With r2SCAN+rVV10, we obtain for interstitial zinc (Zn<sub>i</sub>) in tetragonal Hg<sub>3</sub>BeSe<sub>4</sub> (I-42m) (remark: with one Hg atom pushed out of its site) a relaxation volume of one Zn interstitial of 13.7 Å3.